Calculated properties

Q: What does r2SCAN+rVV10 give for a 5-atom Al cluster on bare C54-TiSi2(001) (lowest flat-lying form) (remark: the thin slab distorts; the surface is metastable, as it has a lower form)?
A: The minimum intra-cluster Al-Al bond length is 2.54 Å, the nearest-neighbour distance to surface Si is 2.41 Å, the cluster net spin magnetic moment from Hirshfeld analysis is 0.0 μB and the adhesion energy relative to the free cluster frozen in its supported geometry (positive = bound) is 11.47 eV.